Computed values

At the HSE06 on r2SCAN geometries level, an O atom (bonded to 3 In and 1 Zn at 2.05 to 2.35 Å) in indium zinc oxide (amorphous, 5 In per 1 Zn) (defect-free, quenched sample 7) (remark: such values missed their lab check; a learned potential made the glass) shows a quadrupole coupling C_Q of ¹⁷O of 1.99 MHz.
According to HSE06 on r2SCAN geometries, an O atom (bonded to 4 Zn; 2.89 Å from the defect) at interstitial H (charge -1; as H on metal; nearest metals Zn at 1.6 Å, Ga at 2.6 Å, Zn at 2.7 Å, Zn at 3.0 Å and Ga at 3.0 Å) in gallium zinc oxide (amorphous, 1 Ga per 5 Zn) (remark: such values missed their lab check; a learned potential made the glass; usually not the lowest form at this charge; includes a lasting rearrangement of the glass) has a quadrupole coupling C_Q of ¹⁷O of -1.65 MHz.
At the HSE06 on r2SCAN geometries level, an O atom (bonded to 3 Ga; 3.74 Å from the defect) at interstitial H (charge -1; as H on metal; nearest metals Ga at 1.6 Å, Ga at 2.7 Å, Ga at 3.2 Å, Ga at 3.2 Å and Zn at 3.4 Å) in gallium zinc oxide (amorphous, 5 Ga per 1 Zn) (remark: such values missed their lab check; a learned potential made the glass; usually not the lowest form at this charge; includes a lasting rearrangement of the glass) shows a quadrupole coupling C_Q of ¹⁷O of 5.39 MHz.
At the HSE06 on r2SCAN geometries level, an O atom (bonded to 5 Zn; 2.78 Å from the defect) at an O vacancy (charge 0; the missing O was bonded to 4 Zn; nearest metals Zn at 1.4 Å, Zn at 1.6 Å, Zn at 1.7 Å, Zn at 2.3 Å and Zn at 3.1 Å) in indium zinc oxide (amorphous, 1 In per 2 Zn) (remark: such values missed their lab check; a learned potential made the glass) shows a quadrupole coupling C_Q of ¹⁷O of -1.61 MHz.
According to DFT-r2SCAN, an O atom (neighbours Ga at 1.83 Å (which has 4 O), In at 2.06 Å (5 O), In at 2.08 Å (6 O); 2.65 Å from the defect) at an O vacancy holding one H (charge -1; as H on metal; the missing O was bonded to 1 In, 1 Ga and 1 Zn; nearest metals Ga at 1.5 Å, Zn at 1.7 Å, In at 2.3 Å, Zn at 3.0 Å and Zn at 3.3 Å) in amorphous InGaZnO4 with a low mass density of 5.24 g cm⁻³ (remark: such values missed their lab check; a learned potential made the glass; it may ionize in a larger cell; metals trap two of the electrons, and in HSE06 such forms are almost never as stable as charge +1) has a quadrupole coupling C_Q of ¹⁷O of 6.08 MHz and a field-gradient asymmetry η of 0.10.
At the DFT-r2SCAN level, an O atom (bonded to 3 In and 1 Ga; 2.48 Å from the defect) at interstitial H (charge +1; as a hydroxyl; nearest metals In at 2.6 Å, In at 2.6 Å, In at 2.8 Å, Ga at 2.8 Å and Ga at 3.0 Å) in indium gallium oxide (amorphous, 2 In per 1 Ga) (remark: such values missed their lab check; a learned potential made the glass) shows a quadrupole coupling C_Q of ¹⁷O of -2.24 MHz and a field-gradient asymmetry η of 0.04.
At the HSE06 on r2SCAN geometries level, an O atom (bonded to 3 In and 1 Ga at 1.84 to 2.49 Å) in amorphous In-Ga-Zn-O (In:Ga:Zn = 3:1:1) (defect-free, quenched sample 5) (remark: such values missed their lab check; a learned potential made the glass; the sign means little, as η is near 1) shows a quadrupole coupling C_Q of ¹⁷O of 3.77 MHz.
At the LAK on r2SCAN geometries level, an O atom (bonded to 2 Ga and 1 Zn; 2.79 Å from the defect) at an O vacancy (charge 0; the missing O was bonded to 2 Ga and 1 Zn; nearest metals Ga at 1.2 Å, Ga at 1.6 Å, Zn at 2.1 Å, Zn at 2.8 Å and Ga at 3.2 Å) in gallium zinc oxide (amorphous, 1 Ga per 1 Zn) (remark: such values missed their lab check; a learned potential made the glass) shows a quadrupole coupling C_Q of ¹⁷O of 4.10 MHz.
According to DFT-r2SCAN, an O atom (bonded to 1 In, 1 Ga and 2 Zn; 3.13 Å from the defect) at an O vacancy holding two H (charge +2; as one H on metal and a hydroxyl; the missing O was bonded to 3 In and 1 Zn; nearest metals In at 2.0 Å, Zn at 2.3 Å, In at 2.4 Å, In at 2.8 Å and Zn at 2.8 Å) in amorphous In-Ga-Zn-O (In:Ga:Zn = 2:1:3) (remark: such values missed their lab check; a learned potential made the glass) has a quadrupole coupling C_Q of ¹⁷O of 2.51 MHz and a field-gradient asymmetry η of 0.19.
At the DFT-r2SCAN level, an O atom (bonded to 3 In and 1 Ga; 3.17 Å from the defect) at an O vacancy (charge +2; the missing O was bonded to 1 In, 1 Ga and 2 Zn; nearest metals In at 2.2 Å, Zn at 2.3 Å, Ga at 2.5 Å, Zn at 2.6 Å and In at 3.6 Å) in amorphous In-Ga-Zn oxide (In:Ga:Zn = 3:2:1) (remark: such values missed their lab check; a learned potential made the glass; includes a lasting rearrangement of the glass) shows a quadrupole coupling C_Q of ¹⁷O of 2.99 MHz and a field-gradient asymmetry η of 0.59.
According to HSE06 on r2SCAN geometries, an O atom (bonded to 2 In and 1 Zn; 3.21 Å from the defect) at an O vacancy (charge 0; the missing O was bonded to 4 Zn; nearest metals Zn at 1.5 Å, Zn at 1.6 Å, Zn at 1.7 Å, Zn at 2.9 Å and Zn at 3.2 Å) in amorphous In-Ga-Zn-O (In:Ga:Zn = 5:1:6) (remark: such values missed their lab check; a learned potential made the glass) has a quadrupole coupling C_Q of ¹⁷O of 4.58 MHz.
At the LAK on r2SCAN geometries level, an O atom (bonded to 1 In and 2 Ga; 3.26 Å from the defect) at an O vacancy holding one H (charge -1; as H on metal; the missing O was bonded to 3 Ga; nearest metals Ga at 1.5 Å, Ga at 2.1 Å, Ga at 2.4 Å, Ga at 3.7 Å and Ga at 3.8 Å) in amorphous In-Ga-Zn-O (In:Ga:Zn = 1:4:1) (remark: such values missed their lab check; a learned potential made the glass; metals trap two of the electrons, and in HSE06 such forms are almost never as stable as charge +1) shows a quadrupole coupling C_Q of ¹⁷O of 3.80 MHz.